First-principles data

Within PET-OMAD-S (machine-learned potential), stannite Cu2HgGeS4 (I-42m) (+0.5% biaxial strain in the (110) plane) (remark: without LO-TO splitting) is found to have a highest zone-center phonon of 360 cm⁻¹.
AlRhF6 (R-3) (+1.5% uniaxial strain along [1-100]) was studied in r²SCAN (remark: without LO-TO splitting), where its highest zone-center phonon equals 659 cm⁻¹.
KNaCdSnS4 (I-4) was studied in r²SCAN (remark: without LO-TO splitting), where its highest zone-center phonon equals 356 cm⁻¹.
Within GGA-PBEsol, SbSAt (P2_1/m) (remark: without LO-TO splitting) is found to have a highest zone-center phonon of 274 cm⁻¹.
Within GFN1-xTB (tight binding), SnGe7C4 (P3m1) (remark: without LO-TO splitting) is found to have a highest zone-center phonon of 647 cm⁻¹.
Within r²SCAN, Mg2Si2P3Sb (C2) (remark: without LO-TO splitting) is found to have a highest zone-center phonon of 468 cm⁻¹.
Within SevenNet-0 (machine-learned potential), Mg2NiAg (P4/mmm) (remark: without LO-TO splitting) is found to have a highest zone-center phonon of 288 cm⁻¹.
Within GGA-PBEsol, Sc4As3Se (Cmmm) (remark: without LO-TO splitting) is found to have a highest zone-center phonon of 272 cm⁻¹.
Within BEEF-vdW, RuO4 (ruthenium tetraoxide) (C2/c) (at 1.5 GPa) (remark: without LO-TO splitting) is found to have a highest zone-center phonon of 947 cm⁻¹.
Within GGA-PBEsol, Y2O2Se (yttrium oxyselenide) (P-3m1) (remark: without LO-TO splitting) is found to have a highest zone-center phonon of 455 cm⁻¹.
SrLaPd2Sb2 (P-3m1) was studied in PET-OMat-S (machine-learned potential) (remark: without LO-TO splitting), where its highest zone-center phonon equals 182 cm⁻¹.
thortveitite-type scandium pyrosilicate (-1.2% biaxial strain in the (001) plane) was studied in r²SCAN (remark: without LO-TO splitting), where its highest zone-center phonon equals 1178 cm⁻¹.
LuHTeSe (Pm) was studied in PET-MAD-S 1.6+D3(BJ) (machine-learned potential) (remark: without LO-TO splitting), where its highest zone-center phonon equals 2374 cm⁻¹.
ScZrSi2Sb2 (P4mm) was studied in PET-MAD-S 1.6 (machine-learned potential) (remark: without LO-TO splitting), where its highest zone-center phonon equals 294 cm⁻¹.
LiCo2IO6 (R3) was studied in HSE (remark: without LO-TO splitting), where its highest zone-center phonon equals 714 cm⁻¹.
Within SevenNet-0 (machine-learned potential), La2Pd2PSbO2 (P4mm) (remark: doubtful: it relaxed to a cell whose proportions differ from the given one's by over 8%; without LO-TO splitting) is found to have a highest zone-center phonon of 413 cm⁻¹.